Calculated properties

With SevenNet-0 (machine-learned potential), we obtain for Cr₂MoB₁₂ (#71) a polycrystalline shear modulus in the Voigt-Reuss-Hill approximation of 116.5 GPa, an aggregate Young's modulus Y (VRH) of 301.9 GPa, a frequency of the highest optical mode at Γ in the computed cell of 947.4 cm^-1 and an energy relative to the composition-weighted average of CrB₄ and MoB₄ in their Immm forms of 41.52 meV atom⁻¹.
Calculations on Ga₄PAs₂Sb (#25) with MACE-MPA-0 (machine-learned potential) yield a polycrystalline shear modulus in the Voigt-Reuss-Hill approximation of 32.57 GPa, an aggregate Young's modulus Y (VRH) of 82.99 GPa, a frequency of the highest optical mode at Γ in the computed cell of 330.2 cm^-1, an isotropic Poisson ratio (VRH) of 0.274, a HV (empirical estimate) of 4.918 GPa and a polycrystalline P-wave velocity of 4.587 km s⁻¹.
Calculations on NbW₂Si₆ (#69) with PET-OMAD-S (machine-learned potential) yield a polycrystalline shear modulus in the Voigt-Reuss-Hill approximation of 148.0 GPa and an aggregate Young's modulus Y (VRH) of 354.6 GPa.
With MACE-MPA-0 (machine-learned potential), we obtain for CoNiB₂ (#38) a polycrystalline shear modulus in the Voigt-Reuss-Hill approximation of 113.0 GPa, an aggregate Young's modulus Y (VRH) of 295.0 GPa and an isotropic Poisson ratio (VRH) of 0.306.